First-principles data

When AgKO$_4$S (space group I-4, tetragonal) is calculated with r²SCAN, the formation enthalpy is -1.49 eV atom⁻¹.

We ran r²SCAN on Ba$_2$GaNbO$_6$ (barium gallium niobium oxide) (space group Fm-3m, cubic) and found that its formation enthalpy is -2.94 eV atom⁻¹.

When the Ca-Hg compound CaHg$_2$ (space group Imma, orthorhombic) is calculated with PET-OMat-S (machine-learned potential), the formation enthalpy is -0.45 eV atom⁻¹. When CaHg2 (phase not stated) is measured, the formation enthalpy is -169 kJ/mol (298 K, Knudsen effusion mass spectrometry).

We ran vdW-DF3-opt1 on ordered Si$_{0.5}$Ge$_{0.125}$Sn$_{0.375}$ (space group Pmm2, orthorhombic) (remark: doubtful: it includes the strain energy of another functional's geometry) and found that its formation enthalpy is 0.13 eV atom⁻¹.

We ran r2SCAN+SOC on AsIn$_4$PSb$_2$ (space group Cm, monoclinic) and found that its formation enthalpy is -0.27 eV atom⁻¹.

When Ti$_3$Si$_2$ (titanium silicide) (space group P4/mbm, tetragonal) is calculated with GGA-PBEsol, the formation enthalpy is -0.84 eV atom⁻¹.

When Na$_2$CdZnF$_6$ (sodium cadmium zinc fluoride) (space group Fm-3m, cubic) is calculated with HSE, the formation enthalpy is -2.47 eV atom⁻¹.

When ScSb3Se4S2 (space group Pm) is calculated with HSE06+D3(BJ), the formation enthalpy is -0.76 eV atom⁻¹.